Computed values

r²SCAN+rVV10 run on Ba₂Pa₂Hf₂SbN₆ [I4/mmm] finished: formation energy = -1.7 eV/atom
r2SCAN run on LaYPd₅Si₂ [P4/mmm] finished: formation energy = -1.0 eV/atom
PBEsol run on LiCu₃SiTe₄ [P4̄3m] finished: formation energy = -0.1 eV/atom
r²SCANh run on Cd₃As₂O₆ [C2/m] finished: formation energy = -1.2 eV/atom
r²SCAN+rVV10 run on Hf₃Ta₆Ge₂C₇ [P3m1] finished: formation energy = -0.8 eV/atom
r2SCAN run on ZnWN₂ [P6₃mc] finished: formation energy = -0.4 eV/atom
r²SCAN+rVV10 run on Ca7Cd2Se3S6 [P-3m1] finished: formation energy = -2.1 eV/atom
r2SCAN run on LiLa₂YTa₂O₈F₄ [C2/c] finished: formation energy = -3.7 eV/atom
r2SCAN run on Ti₂BC [P3̄m1], ISPIN = 1 finished: formation energy = -0.9 eV/atom
r²SCAN+rVV10 run on HfRe₂N₆ [C2/c] finished: formation energy = -0.4 eV/atom
r2SCAN run on Ru₃Si [P4/mmm] finished: formation energy = -0.2 eV/atom
r2SCAN run on SnGeO4 [P2/c] finished: formation energy = -1.8 eV/atom
r2SCAN run on NaPtRhO₄ [P2/m], ISPIN = 1 finished: formation energy = -1.0 eV/atom
r²SCAN+rVV10 run on Ru₈Te₁₃S₃ [R3] finished: formation energy = -0.4 eV/atom
r2SCAN run on Hf₃TaMo₄C₈ [P6₃/mmc] finished: formation energy = -0.6 eV/atom
r²SCAN+U run on angelellite (Fe₄O₃(AsO₄)₂) finished: formation energy = -1.6 eV/atom